Simulation summary

When a (010) slab of intermetallic TiMoAl₆ [C2/m] (9.5 Å thick film) is calculated with DFT-PBE, the surface energy γ is 1.80 J m⁻².